compound  symmetry  system  theory  remark  result
BaHfGe2Cl  Cc  -  MS2  -  calculated band gap 0.00 eV
W2MoCrC4  Pmm2  -0.5% (001) biaxial strain  PBEsol  -  V/N 9.7 Å³ per atom
Sn4C3Ge  Pmm2  -  rev-vdW-DF2  -  ρ 6.331 g/cm3; avg. NN distance rNN 2.250 angstrom; a-axis length 3.032 angstrom; b lattice parameter 3.498 angstrom; lattice constant c 14.43 angstrom; avg. 1NN shell distance (Sn site) 2.375 angstrom
WTi2ReS8  Pmm2  -  r2SCAN+rVV10  doubtful: it includes the strain energy of another functional's geometry  heat of formation -1.10 eV atom⁻¹